Calculated properties

PBEsol on r2SCAN+rVV10 geometries run on slab model of the orthorhombic Pca21 HfO2 (100) surface (free-standing, 8 cation layers), polar axis c, with 2 H2O taken up on each face per 25 Å² cell (remark: not checked against measurements) finished: excess energy over the bulk monoclinic (P21/c) polymorph and free H2O molecules at 0 K = 25.5 meV per cation, total energy of the corresponding bulk phase relative to the bulk m-phase (P21/c) = 60.0 meV per cation
one-shot HSE06 on r2SCAN+rVV10 orbitals and geometries run on vacuum-separated ZrO2 (101) slab containing 5 cation planes and constructed from the tetragonal structure (space group P42/nmc), indexed on a 3.6 × 3.6 × 5.2 Å cell, with 5 H2O taken up on each face per 45 Å² cell (remark: not checked against measurements) finished: excess energy over the bulk monoclinic (P21/c) polymorph and free H2O molecules at 0 K = -5.9 meV per cation, total energy of the corresponding bulk phase relative to the bulk m-phase (P21/c) = 96.6 meV per cation
one-shot HSE06 on r2SCAN+rVV10 orbitals and geometries run on vacuum-separated Hf0.5Zr0.5O2 (101) slab containing 5 cation planes and constructed from the tetragonal structure (space group P42/nmc), indexed on a 3.6 × 3.6 × 5.2 Å cell, Hf and Zr in alternate planes, with 2 H2O taken up on each face per 45 Å² cell (remark: not checked against measurements; it may have no barrier to the lower form; only metastable) finished: excess energy over the bulk monoclinic (P21/c) polymorph and free H2O molecules at 0 K = 207.6 meV per cation